Simulation summary

## an extra Rh atom in amorphous CaMgSi2O6, charge +2, Fermi level at mid-gap, mean over cells' lowest sites
PBEsol on r2SCAN geometries results
remark: not checked against measurements; a learned potential made the glass
dissolution energy relative to bulk Rh: 3.41 eV
solution energy with a gas-phase Rh atom as reference: -3.26 eV

## Sn interstitial in a-SiBCN with 8% H, charge state 0, averaged over the lowest-energy site in each cell
HSE06 on r2SCAN geometries results
remark: not checked against measurements; the glass is a bond-switching model; the guest binds to a flaw of the glass in some cells; the glass settled further in some cells
solution energy with a gas-phase Sn atom as reference: -2.76 eV

## an extra Y atom in hydrogenated amorphous silicon carbide (SiC:H) with 42% H, charge 0, mean over cells' lowest sites
PBEsol on r2SCAN geometries results
remark: not checked against measurements; the glass is a bond-switching model; charge or spin leaves the guest in some cells
dissolution energy relative to bulk Y: 0.70 eV
solution energy with a gas-phase Y atom as reference: -3.91 eV

## an extra Si atom in amorphous Ru80P20, relaxed from the largest voids, mean over sites
r2SCAN results
remark: not checked against measurements; a learned potential made the glass
dissolution energy relative to bulk Si: -0.59 eV